Simulation summary

Task: estimate the DFT-PBEsol result for HfTi2GeO8 in P2/m.
Answer: formation energy -2.90 eV/atom

Task: estimate the r²SCAN+SOC result for HfNb2Se5Te in Cm (remark: doubtful: it includes the strain energy of another functional's geometry).
Answer: formation energy -1.05 eV/atom

Task: estimate the DFT-r2SCAN result for SnGe2N4 in Imma.
Answer: formation energy 0.08 eV/atom

Task: estimate the DFT (LDA) result for Co5PtNi2 in I4/mmm (remark: doubtful: it includes the strain energy of another functional's geometry).
Answer: formation energy 0.04 eV/atom

Task: estimate the PET-MAD-S 1.6 (machine-learned potential) result for Li2CuSn in F-43m.
Answer: formation energy -0.34 eV/atom

Task: estimate the rVV10 result for Ta2WNb3 in Amm2 (remark: doubtful: it includes the strain energy of another functional's geometry).
Answer: formation energy 0.00 eV/atom

Task: estimate the MACE-MPA-0 (machine-learned potential) result for GeSi2C3 in P3m1.
Answer: formation energy -0.03 eV/atom

Q: What does DFT-r2SCAN give for AgAlS2 in Pna21?
A: The formation energy is -0.93 eV/atom.